DFT results

With r²SCAN+rVV10, we obtain for In$_{2}$B$_{4}$Sb$_{3}$P$_{3}$ in Amm2 a D(E) averaged from about 0.4 eV below to about 0.4 eV above E$_{F}$ of 0.356 states/eV per atom.
Calculations on AlY$_{2}$N$_{3}$ in I4/mmm with PBEsol yield a mass density of 5.346 g/cm³, a nearest-neighbor distance averaged over all atoms of 2.123 angstrom, an a of 3.351 angstrom, a c lattice constant of 13.65 angstrom and a ⟨d⟩ from the Al site to its 6 NNs of 2.271 angstrom.
Calculations on AlNbC$_{2}$ in P3m1 with PET-OMat-S (machine-learned potential) (remark: doubtful) yield an atomic volume of 12.5 Å³/atom.
Calculations on ScInO3 in Pm-3m with PBEsol yield a Poisson's ratio from the Hill-averaged bulk and shear moduli of 0.367, an isotropic aggregate V$_{P}$ of 6.005 km/s, a v$_{t}$ (polycrystal) of 2.750 km/s and a Debye temperature derived from elastic moduli of 393.3 K.